r2SCAN run on Ca10VO4(PO4)5F2 (Pm, No. 6) finished: formation energy = -3.25 eV/atom
r2SCAN+rVV10 run on Hf2CuGe3Te (P4/nmm) finished: formation energy = -0.58 eV/atom
r2SCAN+rVV10 run on trimolybdenum phosphide (Mo3P) (I-42m, No. 121) finished: formation energy = -0.37 eV/atom
r2SCAN run on BiCdZnO2(PO4) (Pnma) finished: formation energy = -1.85 eV/atom